Compound, Case, Method, Result
initially clean Al(110) surface with O at a coverage of 6.7 × 10¹⁴ cm⁻², "recoil ejection of O from the surface, 0.90 nm² slab at 0 K, outermost O with 2 bonds to substrate Al, launched at 10.56 eV along the outward normal, single run", r²SCAN molecular dynamics, kinetic energy of the O along the normal (at 4.95 fs) 8.25 eV; kinetic energy of the O along the normal (at 10.99 fs) 4.72 eV; kinetic energy of the O along the normal (at 19.34 fs) 2.28 eV; kinetic energy of the O along the normal (at 28.22 fs) 1.78 eV; kinetic energy of the O along the normal (at 40.5 fs) 1.34 eV; kinetic energy of the O along the normal (at 54.28 fs) 1.14 eV
α-cristobalite SiO2(101) with 4.9 OCH3 per nm², "recoil ejection of O from the surface, kick along the outward normal to the O atom, which has 2 O-Si bonds to the surface and lies 3.31 Å below the highest atom, 1.63 nm² cell at 0 K, one trajectory after a recoil of 12.02 eV", r²SCAN molecular dynamics, kinetic energy of the O along the normal (at 4.59 fs) 10.11 eV; kinetic energy of the O along the normal (at 9.95 fs) 6.10 eV; kinetic energy of the O along the normal (at 17.44 fs) 2.56 eV; kinetic energy of the O along the normal (at 26.44 fs) 1.54 eV; kinetic energy of the O along the normal (at 39.94 fs) 0.91 eV; kinetic energy of the O along the normal (at 56.44 fs) 0.60 eV
"rearranged form of fluorinated wurtzite ZnO(10-10), with F", "recoil ejection of O from the surface, PKA: O with 4 O–Zn bonds to the surface, depth from topmost atom: 1.75 Å, E_PKA = 7.915 eV, direction: outward normal, cell: 1.34 nm², temperature: 0 K, one trajectory", r²SCAN molecular dynamics, kinetic energy of the O along the normal (at 73.95 fs) 0.49 eV; kinetic energy of the O along the normal (at 94.95 fs) 0.40 eV
initially clean Ru(10-10) surface with O at a coverage of 6.5 × 10¹⁴ cm⁻², "recoil ejection of O from the surface, 0.92 nm² slab at 0 K, outermost O with 3 bonds to substrate Ru, launched at 6.101 eV along the outward normal, single run", r²SCAN molecular dynamics, kinetic energy of the O along the normal (at 6.56 fs) 4.53 eV; kinetic energy of the O along the normal (at 14.88 fs) 2.36 eV; kinetic energy of the O along the normal (at 25.95 fs) 1.26 eV; kinetic energy of the O along the normal (at 39.97 fs) 0.65 eV; kinetic energy of the O along the normal (at 62.83 fs) 0.31 eV